HSE06 hybrid DFT predicts that RbNaTa2O6 in Fm-3m has a calculated smallest direct gap of 3.542 eV.

RPA@r2SCAN gives TiZn in P4/mmm an energy of formation of -0.18 eV/atom.